[transition-state theory on optB88-vdW//r²SCAN+rVV10 (no better than guessing on published processes)] bare W(110) versus amorphous HfO2 with 6.7 OH per nm², initial uptake of tris(cyclopentadienyl)lanthanum with no inhibitor, precursor at 10 Pa (remark: r2SCAN+rVV10 missed its lab check on sticking probabilities; first steps on ideal surfaces, not a film's selectivity; one patch of a glass that a learned potential made; this approach missed its lab check on selectivity; uptake on W(110) may be too high): log10 of the uptake rate on W(110) over that on HfO2 (150 °C) = 0.0, log10 of the uptake rate on W(110) over that on HfO2 (250 °C) = 0.0, log10 of the uptake rate on W(110) over that on HfO2 (350 °C) = 0.0